First-principles data

| Compound | Space group | Case | Theory | Energy of substitution [eV] |
|---|---|---|---|---|
| YScCu2O4 (yttrium scandium copper oxide) | P-3m1, #164 | Ni replacing Cu, site fraction 1/8 | DFT (PBEsol) | 0.9 |